Computed values

amorphous-phase InGaZnO$_4$, O atom (bonded to 1 In and 3 Zn; 2.63 Å from the defect) at interstitial H (charge -1; as H on metal; nearest metals In at 1.9 Å, Zn at 2.1 Å, Ga at 2.1 Å, Zn at 2.3 Å and In at 3.1 Å) | LAK on r2SCAN geometries (remark: such values missed their lab check; a learned potential made the glass; usually not the lowest form at this charge) | C_Q(¹⁷O) -2.30 MHz